formula & symmetry & case & functional & result & experimental value \\
\hline
Pd9Si2 & Pnma & - & GGA-PBEsol & ρ_calc 10.74 g/cm³; energy relative to competing phases -7 meV/atom; D(EF) 0.46 per eV per atom & density 10.65 g/cm³ (orthorhombic) \\
TiVRe2 & Fm-3m & - & r2SCAN meta-GGA & heat of formation -0.45 eV/atom & - \\
RbHf2Se6 & Immm & (013) surface & r2SCAN meta-GGA & γ_surf 0.24 J/m^2 & - \\
scandium tantalum oxide (ScTa2O6) & P21/c & NM calculation & r2SCAN+rVV10 & mean atomic volume 11.8 Å^3/atom & - \\
hafnium zirconium nitride (Hf3ZrN) & P2/m & - & r2SCAN+rVV10 & heat of formation -0.87 eV/atom & - \\
insoluble anhydrite (CaSO4) & - & - & r2SCAN+rVV10 & ρ_calc 3.02 g/cm³; energy relative to competing phases -272 meV/atom; cohesive energy Ec 5.23 eV/atom & density 2.96 g/cm³ (orthorhombic, 298 K), cohesive energy 2887.8 kJ/mol, or 4.9883 eV per atom (298 K, enthalpy of atomisation at 298.15 K) \\
nickel ruthenium sulfide (NiRuS4) & P21/c & (010) surface & r2SCAN meta-GGA & VBM depth below vacuum 4.73 eV & - \\
lanthanum indium sulfide (LaIn3S6) & P21/m & - & HSE06 hybrid DFT & calculated Eg 1.91 eV & - \\